Within DFT (r2SCAN), Sc2PtAs in P21/m is found to have a calculated density of 7.81 g/cm³, a formation energy with respect to competing phases of 132 meV atom⁻¹, a cohesive energy (E_coh) of 5.47 eV/atom and a total density of states (TDOS) at EF of 0.68 per eV per atom.